Calculated properties

| crystal | symmetry | system | theory | remark | result |
|---|---|---|---|---|---|
| Ba2OsC2 | Cmc21 | - | r²SCAN | - | volume 23.1 A^3/atom |
| Ba4Mn2Hf2O11 | P42/mmc | (101) surface | r²SCAN | may be polar | surface energy γ 1.17 J/m2 |
| MgSi2Se5 | P-1 | - | r2SCAN+rVV10 | - | mass per unit volume 3.93 g cm⁻³; decomposition energy (negative if stable) 58 meV per atom; crystal binding energy relative to isolated atoms 3.82 eV per atom |
| Zr3BN5 | Pnma | - | r²SCAN | - | volume 11.7 A^3/atom |